Simulation summary

InAlN2 (space group Pmc21) by r²SCAN -> calculated density 5.52 g/cm³, E_coh per atom 4.72 eV/atom
LiSiON (space group Iba2) by r²SCAN -> calculated density 2.67 g/cm³, energy above the lowest-energy combination of other phases 17 meV/atom, E_coh per atom 5.50 eV/atom
Tl2SrP4O12 (space group I-4, No. 82) by r²SCAN -> calculated density 4.57 g/cm³, energy above the lowest-energy combination of other phases -12 meV/atom, E_coh per atom 5.17 eV/atom
beta2-Na2ThF6 by r²SCAN -> calculated density 5.54 g/cm³, energy above the lowest-energy combination of other phases -34 meV/atom, E_coh per atom 5.32 eV/atom
Mn2CrI6 (space group C2/m, No. 12) by r2SCAN+rVV10 -> calculated density 5.12 g/cm³, energy above the lowest-energy combination of other phases 4 meV/atom, E_coh per atom 2.89 eV/atom
Li4SiO4 (space group I-42m, No. 121) by r²SCAN -> calculated density 2.41 g/cm³, energy above the lowest-energy combination of other phases 48 meV/atom, E_coh per atom 4.99 eV/atom; vs experimental value: Li4SiO4 (orthorhombic): density 2.39 g/cm³ (299 K)
TbPtBi (space group P63mc, No. 186) by r²SCAN -> calculated density 12.91 g/cm³, total DOS at the Fermi energy 0.102 per eV per atom
NiCo2TeO6 (space group R3, No. 146) by r2SCAN+U -> calculated density 6.21 g/cm³, energy above the lowest-energy combination of other phases -7 meV/atom
Y2Fe9Al8 (space group R-3m, No. 166) by r²SCAN -> calculated density 5.31 g/cm³, energy above the lowest-energy combination of other phases 42 meV/atom, E_coh per atom 4.44 eV/atom, total DOS at the Fermi energy 0.49 per eV per atom
BaBe4PdN4 (space group P4/mcc, No. 124) by r2SCAN+rVV10 -> calculated density 4.00 g/cm³, E_coh per atom 4.90 eV/atom
LaBO2F2 (space group C2, No. 5) by r2SCAN+rVV10 -> calculated density 4.94 g/cm³, energy above the lowest-energy combination of other phases 52 meV/atom, E_coh per atom 6.66 eV/atom
UNiC2 (space group P4/nmm, No. 129) by r²SCAN -> calculated density 11.85 g/cm³, energy above the lowest-energy combination of other phases 20 meV/atom, E_coh per atom 6.54 eV/atom, total DOS at the Fermi energy 0.28 per eV per atom
Mn4W3O13 (space group P-43m, No. 215) by GGA-PBE -> calculated density 2.58 g/cm³, energy above the lowest-energy combination of other phases 87 meV/atom, E_coh per atom 5.89 eV/atom
CoNi8In5 (space group Amm2, No. 38) by r²SCAN -> calculated density 8.99 g/cm³, energy above the lowest-energy combination of other phases 73 meV/atom, E_coh per atom 3.94 eV/atom, total DOS at the Fermi energy 0.46 per eV per atom
Ca2BeReN4 (space group I-4, No. 82) by r2SCAN+rVV10 -> calculated density 5.50 g/cm³, energy above the lowest-energy combination of other phases 114 meV/atom, E_coh per atom 5.32 eV/atom
ZrTiBi (space group I4/mmm, No. 139) by GGA-PBE -> calculated density 8.76 g/cm³, energy above the lowest-energy combination of other phases -15 meV/atom, E_coh per atom 4.95 eV/atom, total DOS at the Fermi energy 0.64 per eV per atom
ThNI (space group P4/nmm) by r²SCAN -> calculated density 7.53 g/cm³, energy above the lowest-energy combination of other phases -370 meV/atom, E_coh per atom 6.03 eV/atom
Mn2Co2Si (space group I41md, No. 109) by r2SCAN+rVV10 -> calculated density 7.38 g/cm³, E_coh per atom 4.74 eV/atom, total DOS at the Fermi energy 0.29 per eV per atom
Tl2HgO2 (space group Pnnm, No. 58) by rev-vdW-DF2 -> calculated density 9.47 g/cm³
Hg12Te7 (space group Amm2, No. 38) by r²SCAN -> calculated density 8.59 g/cm³, energy above the lowest-energy combination of other phases 45 meV/atom, E_coh per atom 1.23 eV/atom, total DOS at the Fermi energy 0.22 per eV per atom
TmPt3Ag2 (space group R3m, No. 160) by r²SCAN -> calculated density 15.01 g/cm³, energy above the lowest-energy combination of other phases 149 meV/atom, total DOS at the Fermi energy 0.33 per eV per atom
LaCoGe (space group P4/nmm, No. 129), spin-restricted by GGA-PBE -> calculated density 7.20 g/cm³, E_coh per atom 4.92 eV/atom, total DOS at the Fermi energy 0.93 per eV per atom
La2Fe5Ni12 (space group R32) by r²SCAN -> calculated density 8.36 g/cm³, energy above the lowest-energy combination of other phases 33 meV/atom, E_coh per atom 4.72 eV/atom, total DOS at the Fermi energy 0.82 per eV per atom
CsNaSn2Se5 (space group Cc) by r2SCAN+rVV10 -> calculated density 4.71 g/cm³, energy above the lowest-energy combination of other phases 40 meV/atom, E_coh per atom 3.28 eV/atom